r²SCAN+D3(BJ) gives NbMo2S2Se4 (Cm) an energy of formation of -0.92 eV/atom.
WC gives the orthorhombic LiORb (100) surface (Pnma) (film 9.7 angstroms in thickness) an ionization energy of 2.10 eV.
DFT (PBEsol) predicts that the tetragonal Al3CuNi4 (110) surface (P4/mmm) (film 6.1 angstroms in thickness) has a density of states within about 0.2 eV of the Fermi level of 0.561 states/eV per atom.
HSE06 hybrid DFT gives the (11-20) surface of BaPdAs (P-6m2) (8.6 Å film) (remark: doubtful: it includes the strain energy of another functional's geometry) a surface energy of 0.80 J/m2.
BLYP gives a chlorine substitutional on tellurium (ClTe) (site 6 of 7) in rhombohedral CdTe7Zn6 (R3m) (with 14.3% chlorine) a computed widest gap near the Fermi level of 0.285 eV and a computed gap between filled and empty levels of 0.000 eV.
vdW-DF-C09 gives a rhodium substitutional on nickel (RhNi) (site 1 of 2) in monoclinic Mg2Ni3O8 (C2/m) (substituted fraction x = 1/6) a net spin moment of the cell of 0.960 μB and a largest spin moment on one atom of 0.492 μB.
DFT-LDA gives the neutral iridium vacancy (VIr) in orthorhombic IrNi3Si2 (Pmc21) (24-site supercell, all Δμ = 0 relative to the elemental phases) (remark: doubtful: it includes the strain energy of another functional's geometry) a defect formation energy of 1.76 eV.
rMS-RPBEl gives tetragonal Au6CaGe2 (P4/mmm) a density of states within about 0.4 eV of the Fermi level of 0.309 states/eV per atom.
DFT (PBEsol) predicts that the orthorhombic CoGe2Hf3 (100) surface (Pnma) (film 10.5 angstroms in thickness) has a surface energy of 1.88 J/m2.
r²SCAN+D3(BJ)-ATM gives a neutral O vacancy (3-fold site) in BaCaRu2O8 (R-3) (36-atom cell) a computed widest gap near the Fermi level of 1.036 eV and a computed gap between filled and empty levels of 1.036 eV.
AM05 gives a neutral H interstitial in Ti3Cu2Al (P4/mmm) (24-atom cell) a density of states within about 0.4 eV of the Fermi level of 1.013 states/eV per atom.
DD-r²SCANH gives a palladium substitutional on indium (PdIn) in thortveitite-type In2O7Si2 (substituted fraction x = 1/6) a computed gap between filled and empty levels of 3.934 eV, a net spin moment of the cell of 1 μB and a largest spin moment on one atom of 0.721 μB.